Within PBEsol, CoCu<sub>2</sub>Ba<sub>2</sub>O<sub>2</sub>S<sub>2</sub> in No. 139 (9 GPa) (remark: without LO-TO splitting) is found to have an ω<sub>max</sub>(Γ) of 584 cm^-1. Within LDA, Au2Ag2In3Sn5 in Fmm2 is found to have a density of states within about 0.4 eV of the Fermi energy of 0.401 states/eV per atom. Within HISS, Al<sub>6</sub>P<sub>2</sub>AsSb<sub>3</sub> in No. 156 (+3% (11-20) biaxial strain, out-of-plane dimension fixed) is found to have a theoretical electronic band gap of 1.11 eV. Within HSE06, AuIn<sub>4</sub>Sb<sub>5</sub> in No. 82 is found to have a theoretical electronic band gap of 0.00 eV. Al<sub>3</sub>In<sub>4</sub>Sb<sub>6</sub>As in No. 160 was studied in r2SCAN, where its enthalpy of formation equals -0.24 eV per atom. Within MACE-MPA-0 (machine-learned potential), HfTaIn4 in P4/mmm (+2% biaxial strain in the (001) plane, other dimensions held) is found to have a strain energy E<sub>s</sub> of 9.606 meV/atom and an average in-plane stress (tensile positive) of 3.230 GPa. Ta<sub>2</sub>LiKO<sub>6</sub> in No. 25 was studied in PBEsol (remark: without LO-TO splitting), where its ω<sub>max</sub>(Γ) equals 861 cm^-1. Within HSE06, Hf2GaN in P63/mmc (+1% uniaxial strain along [1-100]) is found to have a density of states within about 0.2 eV of the Fermi energy of 0.264 states/eV per atom, a strain energy E<sub>s</sub> of 1.238 meV/atom and a uniaxial tensile stress (negative in compression) of 2.595 GPa. Within PET-OMAD-S (machine-learned potential), BP in P63/mmc is found to have a total energy per atom referenced to the zinc-blende (B3) structure of 1144 meV/atom. Within HSE06, double perovskite Sr2AlTaO6 in Fm-3m (at 10 GPa) is found to have a theoretical electronic band gap of 5.28 eV. Within HSE06, Sn<sub>2</sub>C<sub>3</sub>Si<sub>3</sub> in No. 35 is found to have a density of states within about 0.2 eV of the Fermi energy of 0.246 states/eV per atom. tulameenite (CuPt<sub>2</sub>Fe) was studied in PET-OMat-S (machine-learned potential) (remark: without LO-TO splitting), where its ω<sub>max</sub>(Γ) equals 241 cm^-1. PtV in No. 11 (at the lattice parameters of VNi) was studied in r2SCAN (remark: without LO-TO splitting), where its ω<sub>max</sub>(Γ) equals 374 cm^-1. Within r2SCAN+D3(BJ)-ATM+SOC, MAX-phase GaNb<sub>2</sub>C (-1.5% (0001) biaxial strain) is found to have an average volume per atom of 14.1 A^3/atom. Within HSE06, SrLaNaSSe2 in Cmcm (on the lattice of SrLaAgSSe2) is found to have a frequency of the lowest Γ-point optical mode (negative values denote imaginary frequencies) of 36.41 cm^-1. Within r2SCAN, Zn<sub>2</sub>SrRbKSe<sub>4</sub> in No. 8 is found to have a static dielectric constant of 9.8. Within PBEsol, SrSi<sub>4</sub>O<sub>9</sub> in No. 188 is found to have a θ<sub>D</sub> from elastic constants of 667.9 K. Within r2SCAN, W<sub>5</sub>Nb<sub>3</sub> in No. 123 is found to have a density ρ of 14.98 g cm⁻³, an average nearest-neighbour interatomic distance of 2.762 angstrom, an a-axis lattice constant of 3.207 angstrom, a cell length c of 12.91 angstrom and an average Nb-site bond length (8 nearest neighbors) of 2.800 angstrom. Within MACE-MPA-0 (machine-learned potential), Y₂Mn₂CoCuGe₄ in C222, no. 21 is found to have a B<sub>0</sub> of 97 GPa. PtRu<sub>7</sub> in No. 42 was studied in MACE-MPA-0 (machine-learned potential), where its average volume per atom equals 14.0 A^3/atom. InRh<sub>3</sub>CaGe in No. 187 was studied in r2SCAN, where its enthalpy of formation equals -0.56 eV per atom. Within PBEsol, BiTl<sub>3</sub>S<sub>4</sub> in No. 139 is found to have an average volume per atom of 24.5 A^3/atom. VTlCs<sub>2</sub>Se<sub>4</sub> in No. 121 was studied in LDA, where its theoretical minimum direct band gap equals 1.595 eV. BiGaTeSe in No. 8 was studied in r2SCAN, where its average distance between Te and its 6 nearest neighbours equals 3.139 angstrom and its average distance between Se and its 6 nearest neighbours equals 3.025 angstrom. Within MACE-MPA-0 (machine-learned potential), Cd<sub>2</sub>IrSr in No. 8 is found to have a highest Γ-point phonon frequency of the simulation cell of 163.4 cm^-1. Within r2SCAN, Sn<sub>2</sub>Si<sub>2</sub>Ge<sub>3</sub>C in No. 35 is found to have a density of states within about 0.4 eV of the Fermi energy of 0.132 states/eV per atom and a highest Γ-point phonon frequency of the simulation cell of 541.9 cm^-1. Within PBEsol, AuMgAs in No. 186 is found to have a density of states within about 0.2 eV of the Fermi energy of 0.199 states/eV per atom, a second-order elastic constant C<sub>11</sub> of 107.6 GPa, a second-order elastic constant C<sub>12</sub> of 112.4 GPa, a second-order elastic constant C<sub>13</sub> of 54.64 GPa, a second-order elastic constant C<sub>33</sub> of 111.0 GPa and a second-order elastic constant C<sub>44</sub> of 24.35 GPa. Al<sub>2</sub>In<sub>2</sub>Sc<sub>3</sub>N<sub>7</sub> in No. 166 was studied in PBEsol (remark: without LO-TO splitting), where its ω<sub>max</sub>(Γ) equals 689 cm^-1. Within PBEsol, NbCoNiAl in F-43m (at 6 GPa) is found to have an average volume per atom of 12.5 A^3/atom. Within HSE06, GaAl2BAs4 in P3m1 is found to have a theoretical minimum direct band gap of 0.752 eV and a harmonic average of the effective mass of holes over crystal directions of 0.222 m_0. Within r2SCAN+SOC, AlAg<sub>2</sub>Ba<sub>2</sub> in No. 71 is found to have a theoretical electronic band gap of 0.00 eV. Within HSE06, AlAuSiSe<sub>4</sub> in No. 82 is found to have a density ρ of 5.542 g cm⁻³, an average nearest-neighbour interatomic distance of 2.356 angstrom, an a-axis lattice constant of 5.699 angstrom, a cell length c of 10.48 angstrom and an average Au-site bond length (4 nearest neighbors) of 2.618 angstrom.